crystal	case	functional	remark	result
otherwise clean Ge(001)-2×1, strained by −1.5% in its plane	reaction PH2* → PH* + H* (decomposition of an adsorbed fragment; the group's H moves to a surface Ge atom that is two bonds from its site, and its P atom bonds to a surface Ge atom that is two bonds from its site) at the two atoms of one dimer (Ge-PH2 and Ge-H), 2.48 nm² cell	r2SCAN+rVV10	a state with two lone dangling bonds may have a lower, spin-polarized form	interatomic distance of the newly created H-Ge bond in the reaction product 1.54 Å; interatomic distance of the newly created P-Ge bond in the reaction product 2.45 Å
2×1-reconstructed Si(001) with a single atomic layer of Ge at the surface, otherwise H-saturated	reaction C(CH3)3* → H* + CH2C(CH3)2(g) (β-hydride elimination; the group's β H atom goes to the Ge atom that bore the alkyl) at the two atoms of one dimer (Ge-C(CH3)3 and Ge-H), slab model with a 2.36 nm² lateral cell	r2SCAN+rVV10	-	interatomic distance of the newly created H-Ge bond in the reaction product 1.54 Å